Simulation summary

DD-PBE0 predicts that TlRbSn₂O₃ in R3̄m, No. 166 has a computed band gap of 1.42 eV. MACE-MPA-0 (machine-learned potential) predicts that MgTaCo2 in Fm-3m (on the lattice of MgTaRu2) has a bulk modulus B of 101 GPa. TM gives URhAl in P6̄2m, No. 189 (+1.5% uniaxial strain along [0001]) an average DOS within approximately ±0.2 eV of the Fermi level of 1.219 states/eV per atom, a spin polarisation of the electronic states near the Fermi level of 42.94 % and a maximum site-projected spin moment of 1.929 Bohr magnetons. In experiments on unstrained URhAl (ZrNiAl type, P-62m), the ordered moment is 0.94 μB (for U, polarized neutron diffraction). vdW-DF-cx predicts that TaPdCuIn in F4̄3m, No. 216 has a volume of 16.1 Å³/atom.